Computed values

LAK gives Al4P3Sb (Cm) (+1.2% shear strain between [010] and [001]) an energy relative to the unstrained structure of 0.549 meV atom⁻¹ and a shear stress of 0.634 GPa.